First-principles data

With HSEsol, we obtain for the (001) surface of SrPO3F in P21/c (10.3 Å film) a conduction band minimum below the vacuum level of 1.4 eV.

With DFT-HSE06, we obtain for the potassium indium bromide KInBr3 in R3 a formation energy per atom of -1.3 eV per atom.

Calculations on an intermetallic RuCo2Cu(100) slab in I-4m2 (3.5 Å film) with DFT-HSE06 yield a density of states within about 0.2 eV of the Fermi energy of 0.305 states/eV per atom, a spin polarization ratio near the Fermi energy of -3.61 % and a max. atomic spin moment ms of 2.321 μB.

Calculations on the (100) surface of MgPtGa3 in I4mm (3.8 Å film) with DFT-r2SCAN yield a density of states within about 0.2 eV of the Fermi energy of 0.437 states/eV per atom.

Calculations on the (0001) surface of IrZn2Ge in P63/mmc (16.4 Å film) with WC yield a density of states within about 0.2 eV of the Fermi energy of 0.206 states/eV per atom.

Calculations on a film with its surfaces parallel to the (100) planes of Hf5C4N (about 11 Å thick ({310} on the underlying cubic axes), with O for the outermost C) with DFT-r2SCAN yield a density of states within about 0.2 eV of the Fermi energy of 0.246 states/eV per atom.

With DFT-HSE06, we obtain for sulfur at the phosphorus position in calcium rhodium phosphide CaRhP in P2_13 (1 in 8) a ΔE_sub of -0.1 eV.

Calculations on Fe substituting for Mn in a sheet of MnS2 (14.3% Fe) with PBEsol+DMFT yield a maximum PM-phase persistent d-shell moment of 3.157 μB and a maximum equal-time d-shell moment of 3.392 μB.

Calculations on a free-standing 2D crystal of CrTlO2Cl2 in Pmm2 (2 layers) with rVV10 (remark: doubtful) yield a work function Φ of 6.3 eV.

With r2SCAN+rVV10, we obtain for nickel at the palladium position in intermetallic Y3PdAg2 in P4/mmm (1 in 4) a ΔE_sub of 1.2 eV.

With PET-OMAD-S (machine-learned potential), we obtain for Re3S3Se2Te in Cm (remark: doubtful: it includes the strain energy of another functional's geometry) a formation energy per atom of -0.2 eV per atom.

Calculations on an ordered Sr0.5Ca0.5ZnSi(11-20) slab in P-3m1 (10.5 Å film) with DFT-HSE06 yield a conduction band minimum below the vacuum level of 3.4 eV.

Calculations on a film with its surfaces parallel to the (101) planes of intermetallic Au2In (about 9 Å thick) with DFT-PBEsol yield a work function Φ of 4.6 eV.

Calculations on intermetallic HfZr2Ga2 in P4/mbm with DFT-r2SCAN yield a cell length a of 7.271 Å and a unit-cell parameter c of 3.720 Å.

With r2SCAN+D3(BJ), we obtain for an Y2NO(11-20) slab in R-3m (10.2 Å film) a density of states within about 0.2 eV of the Fermi energy of 0.306 states/eV per atom.

With SOGGA, we obtain for a neutral native phosphorus interstitial in Ca3BPO3 in P6_3/mmc (48-atom cell) a theoretical width of the largest electronic gap close to EF of 1.563 eV and a theoretical energy gap between occupied and unoccupied states of 0.096 eV.